The neutral point defect V_C (site 2 of 2) in C3Ge2N3Zr8 (space group P-3m1, no. 164) (48-atom host supercell) was studied in r²SCAN, where its average DOS within approximately ±0.4 eV of the Fermi level equals 0.339 states/eV per atom.

Within GGA-PBEsol, the point defect Mo_Si in stannite Cu2HgSiTe4 (space group I-42m, no. 121) (sublattice concentration 1/5) is found to have a substitutional energy of 1.61 eV.